DFT results

Compound & Space group & System & Method & Remark & Result & experiment \\
\hline
NaAgP$_4$Bi$_2$Se$_{12}$ & P1 & - & r²SCAN+rVV10 & doubtful & hole mass (harmonic mean over directions) 3.275 m_e & - \\
Ba$_2$Mn$_2$OSe$_2$F$_2$(1 0 0) surface & I4/mmm & film thickness 4.2 Å & PBEsol & - & electron affinity 3.6 eV & - \\
ordered In$_{0.5}$Ga$_{0.5}$S & P6$_3$mc & - & PBE+D3 & - & mean electron mass 0.16 m_e & - \\
O3-sodium cobalt oxide & - & neutral vacancy on the Na sublattice, 28-atom host supercell & PBE & - & computed widest gap near the Fermi level 0.782 eV; computed gap between filled and empty levels 0.000 eV & - \\
Al3InP3As & Amm2 & - & MACE-MPA-0 (machine-learned potential) & - & energy of mixing from In4P3As and Al4P3As in the Amm2 structure 29.04 meV/atom & - \\
Ta$_2$WMoSi$_8$(0 1 0) surface & Cmm2 & film thickness 8.0 Å & PBE & - & density of states within about 0.2 eV of the Fermi level 0.494 states/eV per atom & - \\
diamond cubic Si & Fd-3m & (110) surface, 5.8 Å film, hydrogen-capped & HSE06 & - & electron affinity 3.1 eV & - \\
BiSbTe3 & R3m & sheet, 2 layers & optB86b-vdW & doubtful & ionization energy 5.0 eV & - \\
silicon(IV) sulfide & P2$_1$/c & isolated sheet, 1 monolayer & SCAN & - & ionization energy 6.8 eV & - \\
orthorhombic PtSi & Pnma & (010) surface, 9.1 Å film & PBE & - & work function 5.0 eV & PtSi (Pnma): work function = 5.4 eV (300 K) \\
gold & - & thin (111)-oriented layer, thickness ~12 Å, Ni replacing the outermost Au atoms & PBEsol & doubtful & net moment 0.3 μB/atom & - \\
SnBiSbTe$_4$ & C2/m & - & PBEsol & - & energy of formation -0.1 eV/atom & - \\
Al$_6$P$_3$Sb$_2$As & Pm & - & r2SCAN & doubtful & mean electron mass 0.29 m_e & - \\
Cu$_2$InAlO$_4$ & P-3m1 & - & r²SCAN+rVV10 & - & mean electron mass 0.56 m_e & - \\
Hf2GeSiO8 & I-4 & neutral Hf vacancy (site 2 of 2), 24-atom cell, from the pure elements & r2SCAN & doubtful: it includes the strain energy of another functional's geometry & defect formation energy 18.6 eV & - \\
TaWMo3 & Cm & (010) surface, 4.5 Å film & PBEsol & - & work function 4.6 eV & - \\